Calculated properties

1. HfF4 (-111) surface, reaction HfH4* → Hf vacancy + HfH4(g) at a top Hf atom (originally bonded to 6 F), 1.78 nm² cell: HSE06-D3(BJ)//r2SCAN+rVV10 (remark: not checked against measurements) energy cost of releasing the etch product from the surface into the gas phase 4.04 eV
2. ZrO2(-111) (monoclinic phase, bare surface), reaction Zr(CH3COO)4* + 4 H* (on O) → Zr vacancy holding 4 H + Zr(CH3COO)4(g) at a top Zr atom (originally bonded to 6 O), 1.33 nm² cell: RPBE//r2SCAN+rVV10 (remark: not checked against measurements; a state may be metastable) energy cost of releasing the etch product from the surface into the gas phase 0.51 eV
3. α-PdCl2(110), reaction Pd(hfac)* + Cl* → Pd vacancy + PdCl(hfac)(g) at a top Pd atom (originally bonded to 4 Cl), 1.55 nm² cell: RPBE//r2SCAN+rVV10 (remark: not checked against measurements) energy cost of releasing the etch product from the surface into the gas phase 1.10 eV
4. GaF3(01-12) surface at its five-coordinated site, reaction Ga(NH2)* + 2 F* → Ga vacancy + GaF2(NH2)(g) at a top Ga atom (originally bonded to 5 F), 2.01 nm² cell: r2SCAN+rVV10 (remark: not checked against measurements) energy cost of releasing the etch product from the surface into the gas phase 5.39 eV